With PBEsol, we obtain for Ag4Cu5 in Cm a density of states within about 0.4 eV of the Fermi energy of 0.293 states/eV per atom.